First-principles data

| Formula | Symmetry | Case | Method | Remark | Result |
|---|---|---|---|---|---|
| Ge7Si | P1 | substitutional P on the Si site (P_Si), 1 in 4 | DFT (LDA) | - | theoretical HOMO-LUMO gap 0.000 eV |
| WV6O12 | R-3 | (11-20)-oriented surface, 8.9 Å film | r2SCAN+rVV10 | doubtful: it includes the strain energy of another functional's geometry | surface energy per unit area 1.2 J m⁻² |
| CoIrTi4 | P4/mmm | (101)-oriented surface, 11.5 Å film | GAM | - | work function 3.1 eV |
| MnAlTe4 | P2/m | - | r2SCAN+rVV10 | - | heat of formation -0.4 eV/atom |
| GaPt6Ba2Ge | R-3m | neutral Ga-on-Pt antisite (Ga_Pt), 30-atom cell | DFT-PBEsol | - | mean density of states in a window of roughly ±0.4 eV centred on EF 0.405 states/eV per atom |
| Zn2CaCs2Se4 | C2/m | - | DFT-r2SCAN | - | me* 0.26 mₑ |
| SnCdAg2SSe3 | Cm | substitutional Te on the Se site (Te_Se) (site 2 of 2), 1 in 12 | HISS+SOC | doubtful | theoretical widest band gap in the vicinity of the Fermi level 1.023 eV |
| AlAuNiZr | - | slab cut parallel to the (10-10) plane, about 11 Å thick | DFT-PBEsol | - | a 4.249 Å; lattice constant b 8.300 Å; mean nearest-neighbor separation 2.526 Å; separation of the outermost nuclei along the surface normal 9.795 Å |
| C15 Co2Ti | Fd-3m | substitutional Al on the Ti site (Al_Ti), 1 in 8 | MS1 | - | mean density of states in a window of roughly ±0.4 eV centred on EF 1.291 states/eV per atom |
| Ta2Co3Cu3 | Cm | (010) surface, 3.6 Å film | DFT-HSE06 | doubtful: it includes the strain energy of another functional's geometry | surface energy per unit area 1.7 J m⁻² |
| Ni3Sr2 | P-3m1 | - | WC | - | mean density of states in a window of roughly ±0.2 eV centred on EF 0.849 states/eV per atom |
| CaSr3O12 | C2 | - | MACE-MPA-0 (machine-learned potential) | - | transverse wave speed cT in a polycrystalline solid 2.434 km/s; Debye characteristic temperature from elastic data 336.2 K |